| crystal | symmetry | case | functional | remark | electron affinity [eV] |
|---|---|---|---|---|---|
| Cd₃S₂Te | P3m1 | (11-20) surface plane, 4.3 Å thin film | vdW-DF-cx | - | 3.49 |
| ordered Ga₀.₂Al₀.₈P₀.₈As₀.₂ | Cm | (010) surface plane, 5.8 Å thin film | DFT (r2SCAN) | - | 5.02 |
| Al₃As₅B₂ | I-4m2 | (100) surface plane, 7.4 Å thin film | TASK | - | 4.10 |
| F₈Ni₂Pt | - | (001)-cut slab, slab thickness of about 8 Å, indexed in the ordered cell, F atoms nearest the surface replaced with Cl | hybrid DFT (HSE06) | - | 5.13 |
| SbGaTe3 | P21/m | sheet, 1 layer | r2SCAN+D3(BJ) | - | 4.50 |
| La₂N₃OTa | Immm | (100) surface plane, 4.0 Å thin film | hybrid DFT (HSE06) | - | 1.19 |
| BeSe₃Te₂Zn₄ | Imm2 | (100) surface plane, 8.1 Å thin film | MS-PBEl | - | 3.34 |
| H₆IrK₂Na | Fm-3m | (110) surface plane, 11.3 Å thin film | DFT-LDA | - | 2.44 |
| CMnO₃ | P2/c | (010) surface plane, 14.3 Å thin film | DFT (r2SCAN) | not the ground state | 2.91 |
| CoPTe | P2₁3 | (001) surface plane, 11.5 Å thin film | DFT-LDA | - | 4.86 |
| O₅PV | - | neutral vacant vanadium site in a sheet, supercell of 28 atoms | HSE12s | doubtful | 7.12 |
| I₂S₂Zr | - | substitutional Br impurity at the I site in a sheet, 1 of 12 replaced | DFT (r2SCAN) | - | 4.59 |